Calculated properties

Formula	Symmetry	System	Method	Remark	Result
W-O bond breaking by H3PO4(aq) in WO3 modeled as a WO2(OH)-OWO2OH cluster	-	explicit solvation by 4 further H2O, 1 mol dm⁻³ etchant, mechanism in which the metal first coordinates the new ligand	ωB97M-V/SMD//B3LYP-D4	this method missed its lab check; the vibrations don't confirm a saddle; includes the metal's uptake of water; the metal may hold too few waters; forms with a further bridge, which can be much lower, were left out	relative Gibbs energy of TS1 (W-O formation, 25 °C, separated reactants taken as zero) -16.8 kJ/mol
BN	F-43m	Si on B's site next to a vacancy of B, charge -1, spin 1/2, about Cs symmetry, nucleus: Si with 4 N at 1.62 to 1.74 Å, part of the defect, 3.97 Å from the atom with the most spin	DD-PBE0 on HSE06 geometries	the isotropic part lacks core polarization	isotropic hyperfine constant a(²⁹Si) -1.13 MHz; silicon-29 dipolar hyperfine coupling constant (A∥ − A_iso)/2 -0.60 MHz
Si dangling bond with two Si and one O back-bonds near the SiO2/Si(001) interface (model 3)	-	0.7 Å into the Si from interface 2, total charge 0, reaction: Si-H + HF → Si-F + H2	HSE06 hybrid DFT	one path at one site in one model; an end point may not be fully relaxed; not checked against measurements	ΔE‡ (forward) 1.34 eV
gas-phase ligand exchange Nb(N(CH3)2)5 + BH3 → NbH(N(CH3)2)4 + BH2N(CH3)2	-	-	ωB97X-D3(BJ)	-	ΔS of reaction at 1 bar and 298 K 47.5 J/(mol K); zero-point vibrational energy contribution to the heat of reaction 9.5 kJ/mol